- Ir in Fm$\bar{3}$m, cubic, in shear on (001) along [110], other stresses relaxed: DFT-r2SCAN Ir–Ir distance for the most elongated Ir–Ir neighbor pair under 0% shear strain 2.718 Å, Ir–Ir distance for the most elongated Ir–Ir neighbor pair under 1.4% shear strain 2.732 Å, Ir–Ir distance for the most elongated Ir–Ir neighbor pair under 3.5% shear strain 2.754 Å, Ir–Ir distance for the most elongated Ir–Ir neighbor pair under 7% shear strain 2.796 Å